Computed values

With PET-OMat-S (machine-learned potential), we obtain for a (101)-oriented surface of MgScNi intermetallic (space group P4/mmm, #123) (d_slab = 9.1 Å) a surface energy γ of 1.29 J/m².
With DFT (PBEsol), we obtain for GaCuOS (110) (space group P2₁/c, #14) (d_slab = 8.9 Å) a surface energy γ of 0.37 J/m².
Calculations on a (110)-oriented surface of Ba₂Nb₂O₇ (barium niobium oxide) (space group C2/m, #12) (d_slab = 18.6 Å) with HSE06 hybrid DFT yield a surface energy γ of 0.41 J/m².
Calculations on a (101̄1)-oriented surface of CaTiO₃ (calcium titanium oxide) (space group R3̄, #148) (d_slab = 8.7 Å) with r2SCAN+rVV10 yield a surface energy γ of 1.25 J/m².
Calculations on a (110)-oriented surface of CdSnBi₂ intermetallic (space group I4̄2d, #122) (d_slab = 7.1 Å) with PET-OMAD-S (machine-learned potential) yield a surface energy γ of 0.31 J/m².
Calculations on a (101)-oriented surface of CaY₂As₂ (calcium yttrium arsenide) (space group P4/mbm, #127) (d_slab = 10.5 Å) with PET-OMAD-S (machine-learned potential) yield a surface energy γ of 1.20 J/m².
Calculations on a (101)-oriented surface of La₅Ag₄Al intermetallic (space group P4/mmm, #123) (d_slab = 11.0 Å) with HSE06 hybrid DFT (remark: doubtful: it includes the strain energy of another functional's geometry) yield a surface energy γ of 1.01 J/m².
With DFT (PBEsol), we obtain for a (110)-oriented surface of Ti₂CrCo intermetallic (space group Fm3̄m, #225) (d_slab = 6.3 Å) a surface energy γ of 2.56 J/m².
Calculations on a (0001)-oriented surface of Sc₄RhNi₂ intermetallic (space group R3̄m, #166) (d_slab = 14.4 Å) with r2SCAN meta-GGA yield a surface energy γ of 1.04 J/m².
Calculations on a (101̄0)-oriented surface of LuCuAl intermetallic (space group P6̄2m, #189) (d_slab = 18.1 Å) with HSE06 hybrid DFT (remark: doubtful: it includes the strain energy of another functional's geometry) yield a surface energy γ of 1.64 J/m².
Calculations on the (010) surface of ScAu5 (space group C2/m) (6.1 Å film) with PET-MAD-S 1.6 (machine-learned potential) yield a surface energy γ of 1.28 J/m².
With DFT-LDA, we obtain for a (110)-oriented surface of RhPdZnGa intermetallic (space group P4mm, #99) (d_slab = 8.6 Å) (remark: doubtful: it includes the strain energy of another functional's geometry) a surface energy γ of 1.60 J/m².
Calculations on Fe₂YLaCGe₂ (010) (space group Cm, #8) (d_slab = 4.0 Å) with vdW-DF3-opt2 yield a surface energy γ of 1.87 J/m².
Calculations on Ti₆NO (101̄0) (space group P3̄1c, #163) (d_slab = 8.9 Å) with r2SCAN+D3(BJ) (remark: doubtful: it includes the strain energy of another functional's geometry) yield a surface energy γ of 2.57 J/m².
Calculations on a (101̄1)-oriented surface of In₃Se₂ (indium selenide) (space group R3̄m, #166) (d_slab = 7.0 Å) with r2SCAN meta-GGA yield a surface energy γ of 0.49 J/m².
With r2SCAN+SOC, we obtain for a (100)-oriented surface of CaAu₂GaAl intermetallic (space group P4/nmm, #129) (d_slab = 4.3 Å) a surface energy γ of 0.94 J/m².